DFT results

## Ta4AlSn (I422)
DFT-HSE06 results
volume: 18.2 A^3/atom